First-principles data

When a V_Se center in ordered Cd0.25Zn0.75Se (Amm2) (Wyckoff position 2b at (0.5, 0, 0.86), most favourable chemical potential limit for the defect) is calculated with r2SCAN+rVV10 with HSE06 band edges, the formation energy ΔEf with the Fermi level at the center of the bandgap is 1.14 eV.
We ran r2SCAN meta-GGA on the (21-34) surface plane of In3VO6 (R-3) (terminated by InO over InO and O) and found that its sphere-integrated magnetic moment of the topmost vanadium atoms is 0.93 Bohr magnetons.
We ran r2SCAN with HSE06 band edges on Zn vacancy in ZnGaON (Pca21) and found that its E(-1/-2) - E_VBM is 1.93 eV and its E_CBM - E(-1/-2) is 0.75 eV.
When the (110) surface plane of Na2Mg2NiH6 (Pnma) (terminated by NaH over NaMg2H2, from the bulk band edges) is calculated with r2SCAN meta-GGA, the electron affinity is 1.09 eV.
When the (10-14) surface of LaZnSbS (R-3m) (ending in ZnS over LaSb) is calculated with r2SCAN+rVV10, the surface energy is 0.50 J m-2.
When an Ag_In center in AgInTeS (Cc) (at the defect's most favorable μ limit) is calculated with r2SCAN+rVV10 with HSE06 band edges (remark: further charges may be stable), the defect formation energy ΔHD,q (q = -1, EF = EV) is 1.70 eV and the defect formation energy ΔHD,q (q = -2, EF = EV) is 2.62 eV.
When interstitial N in In2(CN2)3 (R-3c) is calculated with r2SCAN with HSE06 band edges (remark: further charges may be stable), the acceptor ionization energy (0/-1) is 2.11 eV, the E_CBM - E(0/-1) is 1.26 eV, the E(-1/-3) - E_VBM is 3.12 eV and the E_CBM - E(-1/-3) is 0.25 eV.
We ran r2SCAN+U on the (101) surface plane of BaCrF4 (I4/mcm) (terminated by F over Ba, from the bulk band edges) and found that its electron affinity is 0.37 eV.
We ran r2SCAN meta-GGA on the (B_Ge–F_i) defect complex in zinc-blende Si0.5Ge0.5 (F-43m) (ordered alloy phase) (remark: B_Ge–F_i(0) can rearrange into a lower defect; B_Ge–F_i can rearrange into a lower defect; F_i(+1) can rearrange into a lower defect; F_i can rearrange into a lower defect) and found that its binding energy of the complex ((B_Ge-F_i)^{×} formed from B_Ge′ + F_i^{•}, positive = bound) is 0.65 eV.
When a Mg_Dy center in DyMoO4Cl (C2/m) (at the defect's most favorable μ limit) is calculated with r2SCAN with HSE06 band edges, the formation energy ΔEf with the Fermi level at the center of the bandgap is 1.43 eV.
We ran HSE06 hybrid DFT on a Li_Pd center in Li2PdO2 (Immm) (remark: further charges may be stable) and found that its acceptor ionization energy (0/-1) is 0.57 eV and its E_CBM - E(0/-1) is 2.63 eV.
We ran r2SCAN+U on the (10-1) surface plane of Ca2CrNbO6 (P2_1/c) (terminated by 2 O over O) and found that its sphere-integrated magnetic moment of the topmost chromium atoms is 2.22 Bohr magnetons.
When the (11-1) surface plane of Pr2AlGe6 (C2/m) (terminated by 3 Ge over 2 Pr) is calculated with r2SCAN meta-GGA, the E_vac − EF is 4.10 eV.
We ran r2SCAN with HSE06 band edges on N on O's site in ceria (CeO2) (Fm-3m) and found that its unpaired electron count at charge +3 is 0.00, its unpaired electron count at charge +2 is 1, its unpaired electron count at charge +1 is 0.00 and its unpaired electron count at charge -1 is 0.00.
We ran HSE06 hybrid DFT on Ga on Si's site next to a vacancy of C in 4H-SiC (P63mc) and found that its M_tot (q = +1) is 0 Bohr magnetons, its M_tot (q = 0) is 1 Bohr magnetons and its M_tot (q = -1) is 0 Bohr magnetons.
When the (Ca_Al–N_O) defect complex in alpha-alumina is calculated with HSE06 hybrid DFT (remark: Ca_Al–N_O(+5) may not be converged; Ca_Al–N_O(+4) can rearrange into a lower defect; Ca_Al–N_O(+4) may not be converged; the host may rearrange around Ca_Al–N_O(+4)), the E(+5/+4) - E_VBM is 0.07 eV and the E_CBM - E(+5/+4) is 8.03 eV.